Computed values

HSE06 with spin–orbit coupling run on trirutile-type Al2O6Te, valence-band holes finished: Seebeck coefficient S at room temperature and doping concentration 1e+21 cm⁻³ = 44 uV/K
r²SCAN with spin–orbit coupling run on Zr4CoRu3 (P4/mmm) finished: magnetic anisotropy constant K = 0.010 MJ/m³, MAE = 0.0088 meV per magnetic atom
HSE06 with spin–orbit coupling run on O7P2Si (P6_3/m, #176), valence-band holes finished: largest ratio of power factor to scattering time at room temperature = 25 ×10¹⁰ W/(m K² s), largest ratio of power factor to scattering time at 600 K = 39 ×10¹⁰ W/(m K² s), largest ratio of power factor to scattering time at 900 K = 41 ×10¹⁰ W/(m K² s)
r²SCAN with HSE06 band edges run on Ag2InAlO4 (P-3m1), Si on Al's site, in equilibrium with the phases into which the crystal would decompose (remark: further charges may be stable) finished: E_form at the VBM (q = +1) = 0.53 eV
DFT-r2SCAN run on manganese nickel gold nitride Mn2NiAuN (P4/mmm, #123), Mössbauer hyperfine parameters of 197Au finished: Mössbauer quadrupole splitting of gold = -0.72 mm/s, principal component of the electric field gradient at the gold site = -6.83 ×10²¹ V/m², EFG asymmetry parameter η at the Au site = 0.00
r²SCAN+rVV10 run on CuH2O6Se2 (P2_1/c, #14), T/K = 300 finished: κL along b = 3.1 W/m·K, LTC along the c-axis = 1.3 W/m·K
r²SCAN+rVV10 run on F4OW (I4, #79) finished: per-axis rms displacement of W atoms from equilibrium at 0 K = 0.034 Å, per-axis rms displacement of O atoms from equilibrium at 0 K = 0.062 Å, per-axis rms displacement of F atoms from equilibrium at 0 K = 0.067 Å
r²SCAN+rVV10 run on sodium gold antimonide NaAu2Sb2 (C2/m, #12) finished: Au quadrupolar coupling constant CQ (absolute value) = 331 MHz, highest-frequency Au NQR line = 181 MHz
DFT-r2SCAN run on nickel cobalt sulfide NiCo4S8 (F-43m, #216) (remark: The state that began with all its spins parallel has lost its moments, and lies 3.7 meV per spin above this order in r2SCAN, which is far less than parallel spins do in the model. So its spins don't follow the model, and none of these values can be relied on) finished: mean-field ordering temperature = 79 K, Curie–Weiss θ = -157 K, spin-wave velocity along the fastest direction = 46 km/s
DFT-r2SCAN run on intermetallic V5ZnAl4 (P4/mmm, #123) finished: distance to the convex hull = 38 meV/atom
DFT-r2SCAN run on Ba3Sr4Au2 (C2/m) finished: principal component of the electric field gradient at the gold site = 2.99 ×10²¹ V/m², EFG asymmetry parameter η at the Au site = 0.59, Au quadrupolar coupling constant CQ (absolute value) = 39.5 MHz, highest-frequency Au NQR line = 20.9 MHz
r²SCAN+rVV10 with HSE06 band edges run on C2/m BiS2(110) on R3m MoS2(0001) (remark: this method missed its lab check) finished: conduction band step from MoS2 to BiS2 = 0.19 eV
r²SCAN with HSE06 band edges run on K4Nb8O34P4Si (P-4m2, #115), Nb antisite on the Si site (NbSi), optimal growth conditions for forming the defect (remark: further charges may be stable; By its imaginary polar vibration the perfect crystal would distort at 0 K, and these numbers are for the undistorted form) finished: defect formation enthalpy with the Fermi energy at midgap = -1.44 eV
r²SCAN+rVV10 with HSE06 band edges run on tetragonal HfO2(001)/cubic CsPbF3(100) heterointerface (remark: this method missed its lab check) finished: conduction band step from CsPbF3 to HfO2 = 2.52 eV
DFT-r2SCAN run on tantalum vanadium oxide TaVO5 (P2_1/c, #14) finished: hole polaron binding energy = 440 meV
GW (G0W0 from r²SCAN) run on Ag2In2SSe3 (C2, #5) finished: calculated Eg^dir = 1.36 eV, calculated Eg^SOC = 1.34 eV, calculated lowest direct bandgap including spin-orbit interaction = 1.34 eV